First-principles data

| formula | space group | functional | remark | formation energy per atom [eV per atom] |
|---|---|---|---|---|
| ordered Ga0.625Al0.375Sb0.625As0.375 | Pm, #6 | PBEsol+D3 | doubtful: it includes the strain energy of another functional's geometry | -0.07 |
| ordered CaGa3Si0.5Ge0.5 | Amm2, #38 | PBEsol | - | -0.32 |
| ordered RhSbSe0.25S0.75 | R3, #146 | r2SCAN | - | -0.67 |
| Pb3S4Sn | C2/c, #15 | PET-OMat-S (machine-learned potential) | - | -0.52 |
| ordered AlP0.6As0.4 | C2, #5 | MACE-MPA-0+D3(BJ) (machine-learned potential) | - | -0.52 |
| La2S2Te | P-3m1, #164 | PET-OMat-S (machine-learned potential) | - | -2.05 |
| Ag6In2Ni3 | C2/m, #12 | r2SCAN+rVV10 | - | 0.11 |
| HfTiSi2O8 | P3 | r2SCAN | - | -3.21 |
| Co7Ti | Fm-3m, #225 | r2SCAN | doubtful | -0.08 |
| BNi6Sc2 | Fm-3m, #225 | PBEsol | - | -0.53 |
| AuNiSi2Zr | I-4m2, #119 | LDA | - | -0.62 |
| Sr2HfZrP4 | Imma | r2SCAN | - | -1.25 |